Computed values

## orthorhombic Bi3Ti3KTe in Fmmm
DFT-r2SCAN results
average volume per atom: 26.3 Å³ per atom